monoclinic (P21/c) HfO2 with Mg on 6.25% of the cation sites and compensating vacancies on 3.12% of the O sites, clamped to the polar phase's (111) plane at 0% biaxial strain, in its own lowest orientation, one quasi-random Hf30Mg2O62 cell; DFT (r2SCAN) (remark: not checked against measurements; the monoclinic phase is strongly distorted); shortest pseudocubic lattice parameter: 5.057 Å; intermediate pseudocubic lattice constant: 5.163 Å; pseudocubic long-axis length: 5.373 Å
Ge-doped monoclinic ZrO<sub>2</sub> (P21/c) with 6.25% of cation sites substituted, lattice-matched to the polar phase's (001) plane under -3% biaxial strain, own minimum-energy orientation, cation disorder from a single Zr<sub>30</sub>Ge<sub>2</sub>O<sub>64</sub> SQS; DFT (PBEsol) (remark: not checked against measurements); shortest pseudocubic lattice parameter: 4.882 Å; intermediate pseudocubic lattice constant: 5.121 Å; pseudocubic long-axis length: 5.417 Å
tetragonal HfO<sub>2</sub> (P42/nmc) whose cation sites are 6.25% Al and 3.12% Ti and whose O sites are 1.56% vacant for charge compensation, fully relaxed Hf<sub>29</sub>Al<sub>2</sub>TiO<sub>63</sub> supercell, one special quasi-random structure; DFT (LDA) (remark: not checked against measurements; the tetragonal cell is distorted, and is tetragonal only on average); shortest pseudocubic lattice parameter: 4.992 Å; intermediate pseudocubic lattice constant: 5.005 Å; pseudocubic long-axis length: 5.108 Å
monoclinic (P21/c) HfO2, clamped to the polar phase's (011) plane at +2% biaxial strain, in its own lowest orientation; r2SCAN+rVV10 (remark: not checked against measurements); shortest pseudocubic lattice parameter: 4.895 Å; intermediate pseudocubic lattice constant: 5.012 Å; pseudocubic long-axis length: 5.336 Å
antipolar orthorhombic (Pbca) HfO2 with Y on 12.5% of the cation sites and compensating vacancies on 3.12% of the O sites, with the dopants filling adjacent cation planes in turn, normal to the polar phase's a axis, stress-free, Hf28Y4O62 cell; DFT (PBEsol); shortest pseudocubic lattice parameter: 5.051 Å; intermediate pseudocubic lattice constant: 5.090 Å; pseudocubic long-axis length: 5.230 Å
orthorhombic (oIII, Pca2_1) HfO<sub>2</sub> with 1.56% of its oxygen sites left vacant without charge compensation, constrained to polar-phase (001) (ε<sub>biaxial</sub> = -2%), own most stable orientation, Hf<sub>32</sub>O<sub>63</sub> per cell; DFT (r2SCAN) (remark: not checked against measurements); shortest pseudocubic lattice parameter: 4.929 Å; intermediate pseudocubic lattice constant: 5.140 Å; pseudocubic long-axis length: 5.260 Å
antipolar orthorhombic (Pbca) Hf<sub>0.5</sub>Zr<sub>0.5</sub>O<sub>2</sub> co-doped with 6.25 cat.% Ga and 6.25 cat.% Ta, fully relaxed Hf<sub>14</sub>Zr<sub>14</sub>Ga<sub>2</sub>Ta<sub>2</sub>O<sub>64</sub> supercell, one special quasi-random structure; DFT (PBEsol) (remark: not checked against measurements); shortest pseudocubic lattice parameter: 4.982 Å; intermediate pseudocubic lattice constant: 5.040 Å; pseudocubic long-axis length: 5.209 Å
monoclinic (P21/c) ZrO2 with Si on 6.25% of the cation sites, clamped to the polar phase's (111) plane at -2% biaxial strain, in its own lowest orientation, one quasi-random Zr30Si2O64 cell; DFT (PBEsol) (remark: not checked against measurements; the monoclinic phase is strongly distorted); shortest pseudocubic lattice parameter: 5.036 Å; intermediate pseudocubic lattice constant: 5.162 Å; pseudocubic long-axis length: 5.349 Å